Computed values

As3Se4 (C2/m), (001) surface / r²SCAN+rVV10 / E_vac − E_F 4.72 eV